According to rev-vdW-DF2, the reaction SiBr2I* → SiBr2* + I* on Si-terminated ZrSi2(021) (axes c < a < b) has a silicon-iodine distance in the activated complex (bond being broken) of 3.04 angstrom, a magnitude of the TS imaginary frequency with the slab atoms held fixed of 10 cm^-1, a net Bader charge on the adsorbate in the activated complex of -0.64 e and a ZPE correction to the forward barrier of -0.01 eV.
According to HSE06 on r2SCAN+rVV10 geometries, tetragonal (P42/nmc) ZrO2 co-doped with Al on 12.5% and Si on 6.25% of the cation sites, with compensating vacancies on 3.12% of the O sites (stress-free, one quasi-random Zr26Al4Si2O62 cell) (remark: not checked against measurements) has a computed Eg (counting any defect levels) of 5.41 eV.